Computed values

Q: What does harmonic transition-state theory on optB88-vdW//rev-vdW-DF2 give for the reaction SiN(C(CH3)(NCH(CH3)2))(CH(CH3)2)* → iPr-amd* + Si* on Co(0001) (iPr-amd: N,N'-diisopropylacetamidinate) (remark: the same calculation in rev-vdW-DF2 missed its lab check on barriers; the barrier may be far too high, as the path may not begin at the reactant's lowest pose)?
A: The log10 of the forward rate constant in s⁻¹ at 200 °C is 6.9, the log10 of the forward rate constant in s⁻¹ at 300 °C is 7.8, the log10 of the forward rate constant in s⁻¹ at 400 °C is 8.5 and the log10 of the reverse reaction rate per site in s⁻¹ at unit coverages and 300 °C is 8.8.

Q: What does harmonic transition-state theory on rev-vdW-DF2 give for dissociation of adsorbed Al(CH3O)Cl2 into Al(CH3O)Cl* and Cl* on Al-terminated Al3Ta(110) (remark: this method missed its lab check on barriers)?
A: The log10 of the forward rate constant in s⁻¹ at 200 °C is 7.0, the log10 of the forward rate constant in s⁻¹ at 300 °C is 8.0, the log10 of the forward rate constant in s⁻¹ at 400 °C is 8.8, the log10 of the reverse reaction rate per site in s⁻¹ at unit coverages and 300 °C is 12.7 and the log10 of the probability of reaction per surface impingement from the gas at 300 °C is 0.0.

Q: What does harmonic transition-state theory on rev-vdW-DF2 give for the reaction cyclo[CH(SiCl3)CHCHCHCH]* → (Cp)* + SiCl3* on Ni-terminated δ-Ni2Si(100) (axes b < a < c) (remark: this method missed its lab check on barriers)?
A: The log10 of the forward rate constant in s⁻¹ at 200 °C is 1.8, the log10 of the forward rate constant in s⁻¹ at 300 °C is 3.9, the log10 of the forward rate constant in s⁻¹ at 400 °C is 5.4, the log10 of the reverse reaction rate per site in s⁻¹ at unit coverages and 300 °C is -3.8 and the log10 of the probability of reaction per surface impingement from the gas at 300 °C is 0.0.

Q: What does harmonic transition-state theory on optB88-vdW//rev-vdW-DF2 give for the reaction RuOF4* → RuF4* + O* on Ru(0001) (remark: the same calculation in rev-vdW-DF2 missed its lab check on barriers; the saddle has no imaginary mode on a rigid slab)?
A: The log10 of the forward rate constant in s⁻¹ at 200 °C is 12.3, the log10 of the forward rate constant in s⁻¹ at 300 °C is 12.4, the log10 of the forward rate constant in s⁻¹ at 400 °C is 12.4, the log10 of the reverse reaction rate per site in s⁻¹ at unit coverages and 300 °C is 4.7 and the log10 of the probability of reaction per surface impingement from the gas at 300 °C is 0.0.

Q: What does harmonic transition-state theory on rev-vdW-DF2 give for the surface reaction Al(CH3CH(CH2)CH3)2F(ads) → Al(CH3CH(CH2)CH3)2(ads) + F(ads) on NiAl(110) with mixed Al/Ni termination (remark: this method missed its lab check on barriers; no saddle was found on the path)?
A: The log10 of the forward rate constant in s⁻¹ at 200 °C is 7.5, the log10 of the forward rate constant in s⁻¹ at 300 °C is 8.8, the log10 of the forward rate constant in s⁻¹ at 400 °C is 9.7 and the log10 of the probability of reaction per surface impingement from the gas at 300 °C is 0.0.

Task: estimate the harmonic transition-state theory on optB88-vdW//rev-vdW-DF2 result for the reaction Al(CH3CH(CH2)CH3)2(Me-amd)* → Al(CH3CH(CH2)CH3)(Me-amd)* + CH3CH(CH2)CH3* on Al/Rh-terminated RhAl(110) (Me-amd: N,N'-dimethylacetamidinate) (remark: the same calculation in rev-vdW-DF2 missed its lab check on barriers).
Answer: log10 of the forward rate constant in s⁻¹ at 200 °C 9.5, log10 of the forward rate constant in s⁻¹ at 300 °C 10.2, log10 of the forward rate constant in s⁻¹ at 400 °C 10.7, log10 of the reverse reaction rate per site in s⁻¹ at unit coverages and 300 °C 5.0 and log10 of the probability of reaction per surface impingement from the gas at 300 °C 0.0

Q: What does harmonic transition-state theory on optB88-vdW//rev-vdW-DF2 give for the surface reaction CH3C(O)NC(ads) + O(ads) → CH2C(O)NC(ads) + OH(ads) on Ni(111) (remark: the same calculation in rev-vdW-DF2 missed its lab check on barriers)?
A: The lg(kf/s⁻¹) at 200 °C, site-normalised, unit coverages is 0.2, the lg(kf/s⁻¹) at 300 °C, site-normalised, unit coverages is 2.3, the lg(kf/s⁻¹) at 400 °C, site-normalised, unit coverages is 3.8 and the log10 of the reverse reaction rate per site in s⁻¹ at unit coverages and 300 °C is 11.4.

Q: What does harmonic transition-state theory on r²SCAN+rVV10//rev-vdW-DF2 give for the reaction SiH2I* → SiHI* + H* on Si-terminated ZrSi2(021) (axes c < a < b) (remark: the same calculation in rev-vdW-DF2 missed its lab check on barriers)?
A: The log10 of the forward rate constant in s⁻¹ at 200 °C is 7.5, the log10 of the forward rate constant in s⁻¹ at 300 °C is 8.4, the log10 of the forward rate constant in s⁻¹ at 400 °C is 9.1 and the log10 of the reverse reaction rate per site in s⁻¹ at unit coverages and 300 °C is 4.2.

Q: What does harmonic transition-state theory on optB88-vdW//rev-vdW-DF2 give for dissociation of adsorbed SiHF3 into SiF3* and H* on Si-terminated CoSi2(111) (remark: the same calculation in rev-vdW-DF2 missed its lab check on barriers; DFT didn't follow the whole path)?
A: The log10 of the forward rate constant in s⁻¹ at 200 °C is 5.8, the log10 of the forward rate constant in s⁻¹ at 300 °C is 6.9, the log10 of the forward rate constant in s⁻¹ at 400 °C is 7.6, the log10 of the reverse reaction rate per site in s⁻¹ at unit coverages and 300 °C is 0.4 and the log10 of the probability of reaction per surface impingement from the gas at 300 °C is -6.2.

Q: What does harmonic transition-state theory on optB88-vdW//rev-vdW-DF2 give for the reaction Mo(N(CH3)2)(NH2)* → Mo(N(CH3)2)* + NH2* on Mo/N-terminated β-Mo2N(001) (remark: the same calculation in rev-vdW-DF2 missed its lab check on barriers)?
A: The log10 of the forward rate constant in s⁻¹ at 200 °C is 1.8, the log10 of the forward rate constant in s⁻¹ at 300 °C is 3.8, the log10 of the forward rate constant in s⁻¹ at 400 °C is 5.1 and the log10 of the reverse reaction rate per site in s⁻¹ at unit coverages and 300 °C is 11.6.

Task: estimate the harmonic transition-state theory on r²SCAN+rVV10//rev-vdW-DF2 result for the reaction RhCp(CO)2* → RhCp(CO)* + CO* on Rh(111) precovered with 5.1 O per nm² (surface cell area 1.57 nm²) (remark: the same calculation in rev-vdW-DF2 missed its lab check on clean surfaces' barriers; the saddle has no imaginary mode on a rigid slab; the slab's lower magnetic state isn't used; may be too fast, as any rise to the separated fragments isn't counted).
Answer: log10 of the forward rate constant in s⁻¹ at 200 °C 12.2, log10 of the forward rate constant in s⁻¹ at 300 °C 12.3, log10 of the forward rate constant in s⁻¹ at 400 °C 12.3 and log₁₀ of the reaction probability per gas-surface collision at 300 °C, without blocking by the layer 0.0

Task: estimate the harmonic transition-state theory on r²SCAN+rVV10//rev-vdW-DF2 result for CH3NH(a) → CH3(a) + NH(a), IrAl(110), Al/Ir termination (remark: the same calculation in rev-vdW-DF2 missed its lab check on barriers; a lower path, on which other bonds change too, may exist).
Answer: log10 of the forward rate constant in s⁻¹ at 200 °C -7.0, log10 of the forward rate constant in s⁻¹ at 300 °C -3.3, log10 of the forward rate constant in s⁻¹ at 400 °C -0.7 and log10 of the reverse reaction rate per site in s⁻¹ at unit coverages and 300 °C -6.5

Task: estimate the harmonic transition-state theory on RPBE//rev-vdW-DF2 result for CH3NH(a) → CH2NH(a) + H(a) on Al3Sc(111)-Al/Sc.
Answer: log10 of the forward rate constant in s⁻¹ at 200 °C 2.7, log10 of the forward rate constant in s⁻¹ at 300 °C 4.5, log10 of the forward rate constant in s⁻¹ at 400 °C 5.7 and log10 of the reverse reaction rate per site in s⁻¹ at unit coverages and 300 °C 4.9

Task: estimate the harmonic transition-state theory on r²SCAN+rVV10//rev-vdW-DF2 result for dissociation of adsorbed SiH2 into SiH* and H* on Si-terminated TaSi2(10-12) (remark: the same calculation in rev-vdW-DF2 missed its lab check on barriers).
Answer: log10 of the forward rate constant in s⁻¹ at 200 °C 13.0, log10 of the forward rate constant in s⁻¹ at 300 °C 13.1, log10 of the forward rate constant in s⁻¹ at 400 °C 13.1 and log10 of the reverse reaction rate per site in s⁻¹ at unit coverages and 300 °C 10.4

Q: What does harmonic transition-state theory on r²SCAN+rVV10//rev-vdW-DF2 give for dissociation of adsorbed AlBr2 into AlBr* and Br* on Al-terminated Al3Ti(110) (remark: the same calculation in rev-vdW-DF2 missed its lab check on barriers)?
A: The log10 of the forward rate constant in s⁻¹ at 200 °C is 8.8, the log10 of the forward rate constant in s⁻¹ at 300 °C is 9.5, the log10 of the forward rate constant in s⁻¹ at 400 °C is 9.9 and the log10 of the reverse reaction rate per site in s⁻¹ at unit coverages and 300 °C is 12.1.

Task: estimate the harmonic transition-state theory on r²SCAN+rVV10//rev-vdW-DF2 result for AlCl2(ads) → AlCl(ads) + Cl(ads) on the Cu(111) surface (remark: the same calculation in rev-vdW-DF2 missed its lab check on barriers).
Answer: log10 of the forward rate constant in s⁻¹ at 200 °C 9.9, log10 of the forward rate constant in s⁻¹ at 300 °C 10.4, log10 of the forward rate constant in s⁻¹ at 400 °C 10.7 and log10 of the reverse reaction rate per site in s⁻¹ at unit coverages and 300 °C 11.2